Calculated properties

| Formula | Symmetry | Case | Theory | Volume [Å³/atom] |
|---|---|---|---|---|
| WReS2Te2 | P-6m2 | at 1 GPa | rev-vdW-DF2 | 21 |